Computed values

Task: estimate the r2SCAN meta-GGA result for cubic palladium(II) fluoride (space group Pa-3).
Answer: theoretical energy band gap 1.22 eV

Q: What does r2SCAN+rVV10 give for NaBi3Se4 (space group Pm-3m)?
A: The density is 7.41 g/cm³, the energy relative to competing phases is 119 meV per atom, the energy of cohesion is 2.94 eV atom⁻¹ and the density of states at the Fermi level is 0.63 per eV per atom.